Simulation summary

At the rev-vdW-DF2//r²SCAN+rVV10 level, a full inhibitor layer of pinacolborane (bound by HBpin → BC6H12O2* + ½ H2) on clean Mo(110) (grafting density 2.6 molecules/nm², 1.54 nm² simulation cell) (remark: r2SCAN+rVV10 missed its lab check on layers' densities and losses; this form may be reached only by further steps) shows a mean energy of reaction per molecule of -1.85 eV and a ΔE for re-adding the most weakly bound molecule to the layer of -1.87 eV. At the rev-vdW-DF2//r²SCAN+rVV10 level, a full inhibitor layer of butylsilane (bound by SiH3(nBu) → SiC4H11* + ½ H2) on bare Cu(111) (1.48 nm² cell, 6.1 molecules per nm²) (remark: r2SCAN+rVV10 missed its lab check on layers' densities and losses; a denser layer of further products may form) shows a mean energy of reaction per molecule of -0.80 eV and a ΔE for re-adding the most weakly bound molecule to the layer of -0.94 eV. At the rev-vdW-DF2//r²SCAN+rVV10 level, a full inhibitor layer of (dimethylamino)dimethyl(octyl)silane (bound by SiMe2(nOct)(NMe2) → SiC11H26N* + CH3*) on clean W(110) (grafting density 1.3 molecules/nm², 1.48 nm² simulation cell) (remark: r2SCAN+rVV10 missed its lab check on layers' densities and losses; this form may be reached only by further steps) shows a mean energy of reaction per molecule of -2.80 eV and a ΔE for re-adding the most weakly bound molecule to the layer of -2.47 eV. According to rev-vdW-DF2//r²SCAN+rVV10, a full inhibitor layer of butyl(dimethylamino)dimethylsilane (bound by SiMe2(nBu)(NMe2) + H* → SiC6H15* + C2H7N) on amorphous HfO2 with 6.7 OH/nm² (grafting density 2.5 molecules/nm², 1.19 nm² simulation cell) (remark: r2SCAN+rVV10 missed its lab check on layers' densities and losses; one patch of a glass that a learned potential made) has a mean energy of reaction per molecule of -1.01 eV and a ΔE for re-adding the most weakly bound molecule to the layer of -0.88 eV.